{"formula": "wurtzite gallium nitride", "case": "Mn at the Ga position adjacent to a N vacancy, charge -1, spin 2, about C1 symmetry, nucleus: Ga with 3 N at 1.95 to 1.98 Å, 2.83 Å from the atom with the most spin", "xc": "PBEsol on HSE06 geometries", "remark": "may be spin-contaminated", "⁶⁹Ga quadrupole coupling constant [MHz]": 18.8, "net spin within the atom's Voronoi cell [electrons]": -0.005}
{"formula": "tetragonal (P42/nmc) HfO2 with Eu on 18.8% of the cation sites and compensating vacancies on 4.69% of the O sites", "case": "stress-free, one quasi-random Hf26Eu6O61 cell", "xc": "r2SCAN+rVV10", "remark": "the tetragonal cell is distorted, and is tetragonal only on average; the atoms moved further after the cell was relaxed, which leaves some stress; nearer to cubic than to tetragonal", "effective coordination number of europium": 7.4, "mean bond length around Eu [Å]": 2.369, "effective coordination number of hafnium": 6.7, "mean bond length around Hf [Å]": 2.133, "effective coordination number of oxygen": 3.4, "mean bond length around O [Å]": 2.158}
{"formula": "reaction Al(iPr-amd)(C2H5)2* → Al(iPr-amd)(C2H5)* + C2H5* on Al-terminated Ni2Al3(10-11)", "case": "iPr-amd: N,N'-diisopropylacetamidinate", "xc": "r2SCAN+rVV10//rev-vdW-DF2", "remark": "this method puts whole depositions too far uphill", "ΔE_rxn (species adsorbed separately) [eV]": -1.01}
{"formula": "oxygen interstitial (O_i) in low-density amorphous InGaZnO₄, density 5.24 g/cc", "case": "at a site where it rests at charge 0 as a peroxide ion, with O bonded to Ga at 1.99 Å, In at 2.21 Å, and O bonded to Zn at 2.07 Å, In at 2.25 Å, Zn at 2.29 Å", "xc": "r2SCAN", "remark": "a learned potential made the glass; not checked against measurements, and a related check on crystals missed; a single hole may be bound too weakly; one site in one model; includes a lasting rearrangement of the glass; a lower form of another sort isn't counted; the holes would rather be in the valence band", "correlation energy U [eV]": -1.17}